Simulation summary

[r2SCAN with semicore states] amorphous In2O3, In atom (bonded to 5 O at 2.04 to 2.20 Å), defect-free, quenched sample 1 (remark: such values missed their lab check, which had only other elements; a learned potential made the glass): quadrupole coupling C_Q of ¹¹⁵In = -243 MHz
[rev-vdW-DF2//r2SCAN+rVV10] initially clean Si(100)-p(2×2) with buckled dimers after adsorption of 8.5 Cl atoms per nm², 1.18 nm² cell (remark: a rebuilt layer, which a real surface needn't reach; r2SCAN+rVV10 missed its lab check on level shifts): shift of the vacuum level from the unmodified surface (against the potential deep in the slab) = 0.66 eV
[ωB97M-V//ωB97X-D3(BJ)] reactant complex of the gas-phase reaction HfCpCl3 + C6H5OH → Hf(OC6H5)CpCl2 + HCl, singlet; second reactant: a molecular model of a phenolic hydroxyl; surface modeled: an oxidised carbon mask, or a resist (remark: not checked against measurements): enthalpy at 298 K relative to the separated reactants = -39.3 kJ/mol
[scalar-relativistic LDA] an isolated pair of neutral P and La atoms, lowest electronic state found, head-on collision, by centre-of-mass energy (remark: not checked against measurements): distance of closest approach (at 1 eV) = 1.771 Å, distance of closest approach (at 3 eV) = 1.714 Å, distance of closest approach (at 10 eV) = 1.578 Å, distance of closest approach (at 30 eV) = 1.381 Å, distance of closest approach (at 100 eV) = 1.104 Å, distance of closest approach (at 300 eV) = 0.819 Å
[optB88-vdW//r2SCAN+rVV10] amorphous Si3N4 with 4.3 NH2 and 4.3 NH per nm², reaction [C2H3O2]* + Ru(EtCp)(dmpd) → dmpd* + [C2H3O2]Ru(EtCp) (Ru(EtCp)(dmpd) = (2,4-dimethylpentadienyl)(ethylcyclopentadienyl)ruthenium) at a full inhibitor layer of acetic acid (bound by AcOH + NH2* → C2H3O2* + NH3; 4.3 per nm²), 1.16 nm² cell (remark: not checked against measurements; from a constrained structure, not a true saddle; its edge-sharing tetrahedra may be unusually reactive; one patch of a glass that a learned potential made; the slab has a lower form): transition-state energy (relative to the separated reactants) = 4.46 eV, activation barrier (from the adsorbed state) = 5.66 eV
[r2SCAN+rVV10] SiCl2 adsorbed on fluorinated α-Al2O3(0001), with 15.3 bridging F per nm², coverage 0.73 per nm², intact: net Bader charge on the adsorbate = 0.03 e, vacuum level shift on adsorption = 0.04 eV
[r2SCAN-D4//ωB97X-D3(BJ)] gas-phase dissociative electron attachment e⁻ + Si(NEt2)(OMe)3 → Si(OMe)3 + NEt2⁻ (remark: not checked against measurements): thermochemical threshold energy at 0 K = 3.36 eV
[RPBE//rev-vdW-DF2] elementary step MoOCl2* → MoCl2* + O* on β-Mo2N(001) (Mo/N termination): activation barrier from the adsorbed reactant = 0.95 eV
[CCSD(T)//ωB97X-D3(BJ)] gas-phase DEA channel SiH2(CO) + e⁻ → SiH2⁻ + CO (remark: not checked against measurements): thermochemical threshold energy at 0 K = -0.14 eV
[r2SCAN+rVV10] unsupported (110) nanosheet of 16 cation layers taken from cubic rock-salt ZnO (Fm-3m), bare (remark: the same calculation in HSE06 missed its lab check; the k-mesh can miss a band edge): ionisation energy (from the bulk band edge, mean of both faces) = 5.63 eV
[DFT-HSE06] Lu5Ir3 (space group P63/mcm), r2SCAN structure: mean Fermi velocity = 4.57 ×10⁵ m/s
[transition-state theory on ωB97M-V//PBE0-D3(BJ)] gas-phase reaction VI4 + H2O → VI3(OH) + HI (remark: not checked against measurements; the barrier from the reactants' complex may be much higher): log10 of the rate per molecule in s⁻¹ under 100 Pa of the co-reactant (200 °C) = -1.7, log10 of the rate per molecule in s⁻¹ under 100 Pa of the co-reactant (300 °C) = -0.8, log10 of the rate per molecule in s⁻¹ under 100 Pa of the co-reactant (400 °C) = -0.2